Simulation summary

crystal & space group & case & method & remark & result \\
\hline
pristine surface of amorphous Al$_2$O$_3$ & - & surface O atom (bonded to 2 Al; 2.8 Å below the adsorbate-free surface's top heavy atom) beside intact adsorbed RuCp2, θ = 0.90 nm⁻² & HSE06 ΔSCF on r2SCAN+rVV10 geometries & its lab check passed, but had no case like this; one small patch, and a learned potential made the glass; a bond of the surface opens & O 1s BE (vs. E$_{vac}$ of the adsorbate-free surface, one-point calibration to experiment) 536.05 eV; XPS chemical shift of O 1s from the substrate component -0.77 eV \\
surface RhCl(CO)$_2$ splitting into RhCl(CO) and CO, all adsorbed, on Al/Rh-terminated RhAl(110) precovered with 3.0 CH$_3$CH(CH$_2$)CH$_3$ per nm² & - & cell cross-section 1.01 nm^2 & harmonic transition-state theory on RPBE//rev-vdW-DF2 & may be too fast, as any rise to the separated fragments isn't counted & base-10 logarithm of the forward reaction rate constant in s⁻¹ at 200 °C 10.3; base-10 logarithm of the forward reaction rate constant in s⁻¹ at 300 °C 10.8; base-10 logarithm of the forward reaction rate constant in s⁻¹ at 400 °C 11.2; log10 of the reactive sticking probability at 300 °C, assuming no blocking by the layer -1.8 \\
β-Si$_3$N$_4$(0001) with respective NH$_2$ and NH surface densities of 6.0 and 6.0 nm⁻² & - & reaction N-H* + N-B(NH2)2* → (N)2B(NH2)* + NH3 (condensation; following N-H* + BCl3 → N-BCl2* + HCl and then N-BCl2* + NH3 → N-BCl(NH2)* + HCl and then N-BCl(NH2)* + NH3 → N-B(NH2)2* + HCl; the grafted B is bonded to one NH of the surface), slab area 1.50 nm² per cell & HSE06-D3(BJ)//r2SCAN+rVV10 with a CCSD(T) cluster correction & not checked against measurements & E(separated products) − E(initial state) 0.99 eV; reaction energy to the bound products, pre-desorption 1.09 eV \\
TiN & Fm-3m & Rh migration by the vacancy mechanism, on N's site, paired with a vacancy of N & optB86b-vdW on r2SCAN geometries & not checked against measurements & solute–vacancy binding enthalpy at 0 K (positive when the pair is bound) 0.04 eV \\
a-GaZnO (Ga:Zn = 1:1) & - & Ga atom (bonded to 4 O; 3.61 Å from the defect) at an O vacancy holding one H (charge +1; as H on metal; the missing O was bonded to 2 Ga and 1 Zn; nearest metals Ga at 1.8 Å, Ga at 2.7 Å, Zn at 3.0 Å, Zn at 3.5 Å and Ga at 3.6 Å) & LAK on r2SCAN geometries & such values missed their lab check; a learned potential made the glass & C_Q(⁷¹Ga) 19.9 MHz \\
reaction in water in which H$_2$O$_2$, acting with NH$_3$, oxidizes the Ge–Si bond of GeH$_3$-SiH$_3$ (a molecular model of SiGe) & - & stepwise oxidation mechanism, with 3 additional explicit waters, etchant as a preformed complex at 1 M & ωB97M-V/SMD//B3LYP-D4 & this method missed its lab check & reactant-complex free energy at 25 °C, referenced to the free reactants 28.2 kJ/mol; Gibbs free energy change at 25 °C from the separated reactants to transition state 1 (Si-O bond-forming step) 58.8 kJ/mol; intermediate Gibbs free energy w.r.t. reactants at infinite separation (unbroken bond, 25 °C) 55.3 kJ/mol; Gibbs energy of the second transition state relative to the separated reactants (Ge-O forms, Ge-Si breaks, O-O breaks and H transfer, 25 °C) 82.6 kJ/mol; ΔG(separated reactants → product complex) at 25 °C -396.8 kJ/mol \\
H$_2$(ad) → 2 H(ad) on the hfac-precovered Ir(211) surface, 2.2 hfac per nm² & - & 1.82 nm² cell, hfac: hexafluoroacetylacetonate & RPBE//rev-vdW-DF2 & it may split as it lands; the saddle is mainly another motion than the bond's breaking & reaction barrier measured from the adsorbed reactant 0.18 eV \\
rocksalt SrO with 1 Sr replaced by Ba in a supercell of 16 formula units & - & stress-free, space group Im-3m & HSE06 on r2SCAN+rVV10 geometries & not checked against measurements & calculated band gap 4.6 eV \\
amorphous In-Ga-Zn oxide (In:Ga:Zn = 1:3:2) & - & O atom (bonded to 2 Ga; 3.26 Å from the defect) at an O vacancy (charge +2; the missing O was bonded to 2 In and 1 Ga; nearest metals In at 2.2 Å, Ga at 2.8 Å, In at 3.0 Å, Zn at 3.2 Å and Ga at 3.3 Å) & HSE06 on r2SCAN geometries & such values missed their lab check; a learned potential made the glass & ¹⁷O C_Q -5.40 MHz \\
4H-silicon carbide & #186 & H$_{i}$–Ti$_{Si}$ pair, most favourable atomic arrangement for each defect charge & HSE06 & not checked against measurements & defect level E(+1/-1) − E$_v$, hydrostatic strain with ΔV/V₀ = -1.5% 1.817 eV; defect level E(+1/-1) − E$_v$, hydrostatic strain with ΔV/V₀ = +1.5% 1.848 eV; (+1/-1) charge transition level above the VBM at -2% biaxial strain in the (001) plane 1.655 eV; (+1/-1) charge transition level above the VBM at +2% biaxial strain in the (001) plane 1.794 eV; ε(+1/-1) − E$_{VBM}$ for the lowest-energy orientation under [100] uniaxial stress at -1% strain 1.748 eV; ε(+1/-1) − E$_{VBM}$ for the lowest-energy orientation under [100] uniaxial stress at +1% strain 1.811 eV \\
clean (100) surface of CoO & - & reaction CoCl2(CO)* + 2 H* (on O) → Co vacancy holding 2 H + CoCl2(CO)(g) at a top Co atom (originally bonded to 5 O), 1.42 nm^2 surface supercell & HSE06-D3(BJ)//r2SCAN+rVV10 & not checked against measurements; a state may be metastable; a structure isn't fully relaxed; another spin state is close in energy; its electronic state is in doubt & etch product desorption energy 2.41 eV \\
gaseous Al(iPr) & - & name: isopropylaluminium & G0W0@ωB97X-D3(BJ)//ωB97X-D3(BJ) & not checked against measurements & IE of occupied level 2, numbered from the top with degenerate levels merged 11.1 eV; IE of occupied level 3, numbered from the top with degenerate levels merged 12.1 eV; IE of occupied level 4, numbered from the top with degenerate levels merged 12.1 eV; IE of occupied level 5, numbered from the top with degenerate levels merged 13.7 eV; IE of occupied level 6, numbered from the top with degenerate levels merged 14.1 eV; IE of occupied level 7, numbered from the top with degenerate levels merged 15.1 eV \\